Simulation summary

transition state for the protolysis reaction TaBr₅ + HN(CH₃)₂ → Ta(N(CH₃)₂)Br₄ + HBr in the gas phase, on the singlet potential energy surface | ωB97X-D3(BJ) | H-Br distance (forming bond): 1.93 Å | H-Br Mayer bond order (forming bond): 0.49
the transition state of the gas-phase protolysis SiHBr3 + H2 → SiH2Br2 + HBr, singlet path | ωB97X-D3(BJ) | H-Br distance (forming bond): 1.84 Å | H-Br Mayer bond order (forming bond): 0.28